At the DFT-r2SCAN level, Ru on the Hf site in HfO2 (P4_2/nmc) (remark: this charge state isn't settled) shows a nearest-neighbour Ru–O distance, charge state +4 of 1.79 Å, an off-center displacement of Ru (charge state +4) of 0.46 Å, a nearest-neighbour Ru–O distance, charge state +3 of 1.81 Å, an off-center displacement of Ru (charge state +3) of 0.39 Å, a nearest-neighbour Ru–O distance, charge state +1 of 1.92 Å and an off-center displacement of Ru (charge state +1) of 0.44 Å. At the LAK on r2SCAN geometries level, an O atom (bonded to 2 Ga and 1 Zn; 3.89 Å from the defect) at an O vacancy holding one H (charge -1; as H on metal; the missing O was bonded to 3 Ga; nearest metals Ga at 1.4 Å, Ga at 1.6 Å, Ga at 2.2 Å, Ga at 3.4 Å and Zn at 3.4 Å) in amorphous GaZnO_x (Ga/Zn = 2/1) (remark: such values missed their lab check; a learned potential made the glass; metals trap two of the electrons, and in HSE06 such forms are almost never as stable as charge +1) shows a ¹⁷O NMR quadrupolar coupling parameter C_Q of 5.61 MHz. At the LAK + Boltzmann transport with a constant relaxation time level, TlTe (I4/mcm) (r2SCAN structure) (remark: the same calculation in r2SCAN missed its lab check on Hall coefficients for a constant mean free path; without dispersion, so weakly bound layers or chains may lie too far apart; a component's sign depends on the scattering that is assumed; so anisotropic that a polycrystal's value can lie far from the mean) shows an ordinary Hall coefficient for B ∥ a and ωcτ ≪ 1 at 295 K (RH < 0 for electrons) of -6.71 ×10⁻¹⁰ m³/C, a normal Hall coefficient at 295 K in a weak magnetic field parallel to c (negative for n-type conduction) of 44.3 ×10⁻¹⁰ m³/C and a low-field ordinary Hall constant at 295 K, averaged over field directions (positive if hole-like) of 10.3 ×10⁻¹⁰ m³/C. At the harmonic transition-state theory on rev-vdW-DF2 level, the reaction TiCl4* + SiI3* → TiCl3* + SiClI3* on Si-terminated C49-TiSi2(021) (axes a < c < b) (remark: this method missed its lab check on barriers; the surface itself rearranges; an adsorbate has partly split; close to its periodic image, so may depend on the cell's size; DFT didn't follow the whole path) shows a log₁₀(k1/s⁻¹), forward step, per site with θ = 1 for each adsorbed reactant, T = 200 °C of 9.0, a log₁₀(k1/s⁻¹), forward step, per site with θ = 1 for each adsorbed reactant, T = 300 °C of 9.5 and a log₁₀(k1/s⁻¹), forward step, per site with θ = 1 for each adsorbed reactant, T = 400 °C of 9.8. According to r2SCAN+rVV10, the band of the symmetric Ru-C stretch of CH bonded to two C and Ru (one mode per cell) at the reacting site after the step O-H* + Ru(EtCp)(dmpd) → O-Ru(EtCp)* + Hdmpd (dmpd = 2,4-dimethylpentadienyl) on Q³ α-cristobalite SiO2(101) surface (4.9 SiOH nm⁻²) (1.6 nm² surface cell) (remark: not checked against measurements; the product may have lower forms; less sure, as it couples to atoms that were held) has an IR intensity per cell with the field normal to the surface of 1.4 km/mol. At the CCSD(T)//ωB97X-D3(BJ) level, gaseous CrO2Cl (name: chlorodioxochromium) (remark: not checked against measurements; a large triples correction; spin-contaminated) shows an IE_v of 10.30 eV and an adiabatic ionisation potential (AIP) of 10.09 eV. At the DFT-r2SCAN level, an O atom (bonded to 2 In and 1 Ga; 2.67 Å from the defect) at interstitial H (charge -1; as a hydroxyl; nearest metals Zn at 2.6 Å, Zn at 2.7 Å, In at 2.7 Å, Ga at 3.1 Å and Ga at 3.3 Å) in non-crystalline InGaZnO4 (remark: not checked against measurements; a learned potential made the glass; metals trap two of the electrons, and in HSE06 such forms are almost never as stable as charge +1; includes a lasting rearrangement of the glass; without the cell's charged background, about 0.2 eV higher per unit of positive charge; with the core hole its sign may differ) shows an initial-state chemical shift of the O 1s binding energy from its mean in the defect-free film of -0.23 eV and an initial-state ΔBE(O 1s) vs. the same atom without the defect of 0.11 eV. At the rev-vdW-DF2 level, surface decomposition of CH3C(CH2)CH3* to CH3C(CH2)CH2* + H* on the Al termination of θ-CuAl2(001) (remark: this method missed its lab check) shows an energy barrier for the surface reaction from the adsorbed initial state of 1.17 eV and an apparent activation energy relative to the gas-phase reactant of 0.20 eV. At the DFT-r2SCAN level, interstitial F in ScAl (Pm-3m) (most stable site, F next to 2 Al and 4 Sc) shows a shortest fluorine-aluminum distance of 2.08 Å, a shortest fluorine-scandium distance of 2.38 Å and a distance from F to the nearest ideal Al lattice site of 1.69 Å. At the PBE0-D3(BJ)//ωB97X-D3(BJ) level, the gas-phase dissociative electron attachment e⁻ + Si(allyl)H3 → SiH3 + allyl⁻ (remark: not checked against measurements) shows a thermochemical threshold Eth(0 K) of 2.48 eV. At the rev-vdW-DF2//r2SCAN+rVV10 level, the reaction O-H* + SiCl4 → O-SiCl3* + HCl (first ligand exchange) on Si(100)-2×1 surface with one OH and one H per dimer and all OH groups aligned on one side of the row (cell area 1.18 nm²) (remark: r2SCAN+rVV10 missed its lab check on barriers) shows a forward barrier from the adsorbed state of 0.51 eV, a ΔETS (vs. separated reactants) of 0.15 eV, a ΔE‡_rev (adsorbed products → TS) of 0.87 eV and an overall barrier for reaction and desorption, taken as the largest uphill energy difference from any earlier to any later state of 0.51 eV. According to DFT-r2SCAN, a Ga atom (bonded to 5 O; to 4 O without the defect; 1.83 Å from the defect) at an O vacancy (charge +2; the missing O was bonded to 3 Ga; nearest metals Ga at 1.8 Å, Ga at 2.2 Å, Ga at 2.4 Å, Ga at 2.4 Å and Ga at 3.2 Å) in non-crystalline Ga2O3 (remark: not checked against measurements; a learned potential made the glass; includes a lasting rearrangement of the glass; without the cell's charged background, about 0.2 eV higher per unit of positive charge; with the core hole its sign may differ) has an initial-state chemical shift of the Ga 1s binding energy from its mean in the defect-free film of 0.11 eV and an initial-state ΔBE(Ga 1s) vs. the same atom without the defect of 0.20 eV.